mBJ run on ZnGeTi2O6 (space group R3), -2% biaxial strain in the (0001) plane (remark: doubtful) finished: mean electron mass = 3.24 electron masses
PW91 run on Mg2CdZnS4 (space group P3m1), on the lattice of Mg2CdZnSe4 finished: mean electron mass = 0.19 electron masses
TPSS run on SnSi5C6 (space group P3m1) finished: mean electron mass = 0.44 electron masses
GGA-PBEsol run on GaNbC2 (space group P63mc), +1.5% biaxial strain in the (11-20) plane (remark: doubtful: the gap is so narrow that the bands may be inverted) finished: mean electron mass = 0.34 electron masses
r²SCAN+rVV10 run on SnO2 (space group Pbcn), on the lattice of TiO2 finished: mean electron mass = 0.27 electron masses [observed: unstrained SnO2 (P42/mnm): electron mass 0.3 m_e (density-of-states)]
SCAN run on GeSiO4 (space group F-43m), on the lattice of SnSiO4 finished: mean electron mass = 0.36 electron masses
GGA-PBE run on SrPbTi2O6 (space group P4/mmm), at 3 GPa (remark: doubtful) finished: mean electron mass = 0.65 electron masses
TASK run on cubic SrTiO3, at 4.5 GPa finished: mean electron mass = 0.63 electron masses [observed: SrTiO3 (Pm-3m): electron mass 1.3 m_e (density-of-states, degenerate n-type, Schottky barrier tunnelling)]